Calculated properties

At the r²SCAN with spin–orbit coupling level, Mn5 Sb2 (space group Ibam) shows a MCA constant of 0.23 MJ/m³ and an E_MCA of 0.033 meV per magnetic atom. According to r²SCAN with spin–orbit coupling, Ir3 Ni4 (space group I4/mmm) has a MCA constant of 4.51 MJ/m³ and an E_MCA of 0.49 meV per magnetic atom.